Simulation summary

1. (Mg, Zr)-codoped AlN in the rocksalt structure (25% and 25% of cation sites, respectively), fully relaxed, single Al24Mg12Zr12N48 SQS: LDA (remark: the same calculation in r2SCAN+rVV10 missed its lab check) energy relative to the wurtzite phase -161.5 meV per formula unit
2. (Mg, W)-codoped AlN in the rocksalt structure (25% and 8.33% of cation sites, respectively), fully relaxed, single Al32Mg12W4N48 SQS: LDA (remark: the same calculation in r2SCAN+rVV10 missed its lab check) energy relative to the wurtzite phase -29.5 meV per formula unit
3. cubic zinc-blende AlN with 8.33% of the cations substituted by Be and 8.33% by Si, fully relaxed, single Al40Be4Si4N48 SQS: LDA (remark: not checked against measurements) energy relative to the wurtzite phase 16.9 meV per formula unit
4. zinc blende AlN with In on 16.7% of the cation sites and Gd on 16.7% of the cation sites, stress-free, one quasi-random Al32In8Gd8N48 cell: r²SCAN+rVV10 (remark: not checked against measurements) energy relative to the wurtzite phase 42.3 meV per formula unit
5. rock salt Zn0.67Mg0.33O with Ca on 8.33% of the cation sites, stress-free, one quasi-random Zn28Mg16Ca4O48 cell: r²SCAN (remark: the same calculation in r2SCAN+rVV10 missed its lab check) energy relative to the wurtzite phase 29.6 meV per formula unit
6. layered h-Zn0.67Mg0.33O (constrained flat) with 8.33 cat.% Li and charge-compensating oxygen vacancies (4.17% of O sites), fully relaxed, single Zn28Mg16Li4O46 SQS: GGA-PBEsol (remark: not checked against measurements) energy relative to the wurtzite phase 37.7 meV per formula unit
7. rock salt Al0.75Sc0.25N with Ti on 8.33% of the cation sites and C on 8.33% of the anion sites, stress-free, one quasi-random Al32Sc12Ti4C4N44 cell: LDA (remark: the same calculation in r2SCAN+rVV10 missed its lab check) energy relative to the wurtzite phase 12.2 meV per formula unit
8. layered hexagonal (held flat) Al0.75Sc0.25N with Mg on 8.33% of the cation sites and Ti on 8.33% of the cation sites, stress-free, one quasi-random Al28Sc12Ti4Mg4N48 cell: LDA (remark: not checked against measurements) energy relative to the wurtzite phase 2.2 meV per formula unit